gas-phase reaction SnMe(NMe2)3 + NH3 → Sn(NH2)(NMe2)3 + CH4
functional: ωB97M-V//PBE0-D3(BJ)
remark: not checked against measurements; the barrier from the reactants' complex may be much higher
one-step activation enthalpy at 298 K relative to the separated reactants: 163.8 kJ mol⁻¹
one-step Gibbs free energy barrier at 298 K and 1 bar relative to the separated reactants: 211 kJ mol⁻¹
one-step Gibbs free energy barrier at 500 K and 1 bar relative to the separated reactants: 242 kJ mol⁻¹
one-step Gibbs free energy barrier at 700 K and 1 bar relative to the separated reactants: 271 kJ mol⁻¹

gas-phase reaction InCl3 + HI → InCl2I + HCl
functional: CCSD(T)//ωB97X-D3(BJ)
remark: the same calculation in ωB97M-V missed its lab check on activation energies; its basis overbinds saddles with such heavy atoms, so the barrier is probably too low
enthalpy of activation at 298 K (singlet pathway, from separated reactants): -19.6 kJ mol⁻¹

the gas-phase reaction Zr(NEtMe)4 → ZrH(NEtMe)3 + MeN=CHMe
functional: ωB97M(2)//PBE0-D3(BJ)
remark: not checked against measurements; the saddle lies below the separated products
H_TS − H_reactants at 298 K, single step: 153.2 kJ mol⁻¹

gas-phase oxidative addition Ru(chd)(CO)2 + SiH2Cl2 → Ru(SiH2Cl)(chd)Cl(CO)2, chd: 1,3-cyclohexadiene
functional: ωB97M-V//ωB97X-D3(BJ)
remark: this method missed its lab check on activation energies; part of the path wasn't followed, so the barrier may be higher
enthalpy of activation at 298 K (singlet pathway, from separated reactants): -19.3 kJ mol⁻¹

the gas-phase silylation Ru(dmpd)2 + SiH4 → Ru(SiH3)(dmpd) + Hdmpd, Hdmpd: 2,4-dimethyl-1,3-pentadiene, dmpd: 2,4-dimethylpentadienyl
functional: ωB97M-V//ωB97X-D3(BJ)
remark: not checked against measurements; the saddle lies below the separated products; part of the path wasn't followed, so the barrier may be higher
enthalpy of activation at 298 K (singlet pathway, from separated reactants): 57.2 kJ mol⁻¹

gas-phase reaction AlH2(EtCp) → AlH + EtCpH, EtCpH: 1-ethylcyclopentadiene
functional: ωB97M-V//PBE0-D3(BJ)
remark: this method missed its lab check on main-group barriers; a bond opens before this saddle, over an unknown barrier
transition-state enthalpy relative to reactants at 298 K, one step: 210.9 kJ mol⁻¹

formation of ReF5 and HF from ReF6 and a free H atom via gas-phase abstraction
functional: PW6B95-D3(BJ)//ωB97X-D3(BJ)
remark: the same calculation in ωB97M-V missed its lab check on activation energies; strong spin-orbit coupling is left out
Δ‡H at 298 K (triplet PES, referenced to separated reactants): 11.9 kJ mol⁻¹

gas-phase reaction Ru(tmm)(CO)2 + Si(NH2)(OSiH3)3 → RuH(NHSi(OSiH3)3)(tmm)(CO)2, second reactant: a molecular model of an amino group on oxide; surface modeled: silicon oxynitride; tmm: trimethylenemethane
functional: ωB97M-V//ωB97X-D3(BJ)
remark: not checked against measurements; the saddle lies below the product
enthalpy of activation at 298 K (singlet pathway, from separated reactants): 69.9 kJ mol⁻¹

the gas-phase reaction Al(CH3CH(CH2)CH3)2(Me-amd) → Al(CH3CH(CH2)CH3)(Me-amd)(CH3) + CH3CHCH2, Me-amd: N,N'-dimethylacetamidinate
functional: ωB97M(2)//PBE0-D3(BJ)
remark: the same calculation in ωB97M-V missed its lab check on main-group barriers
transition-state enthalpy relative to reactants at 298 K, one step: 226.2 kJ mol⁻¹

the gas-phase protolysis TaF5 + (CH3)2NNH2 → Ta(CH3N(CH3)NH)F4 + HF
functional: PBE0-D3(BJ)//ωB97X-D3(BJ)
remark: the same calculation in ωB97M-V missed its lab check on activation energies; the saddle lies below the separated products
enthalpy of activation at 298 K (singlet pathway, from separated reactants): -4.7 kJ mol⁻¹

gas-phase reaction Al(CH3O)Cl2 → AlHCl2 + HCHO
functional: rev-vdW-DF2//PBE0-D3(BJ)
remark: the same calculation in ωB97M-V missed its lab check on main-group barriers; the saddle lies below the separated products
transition-state enthalpy relative to reactants at 298 K, one step: 166.5 kJ mol⁻¹

gas-phase reaction Si(CH3)3(NHSi(CH3)3) + SiH(OSiH3)3 → SiH(CH3)3 + Si(CH3)3(NHSi(OSiH3)3), second reactant: a molecular model of a hydride; surface modeled: silica
functional: ωB97M-V//ωB97X-D3(BJ)
remark: not checked against measurements
enthalpy of activation at 298 K (singlet pathway, from separated reactants): 122.7 kJ mol⁻¹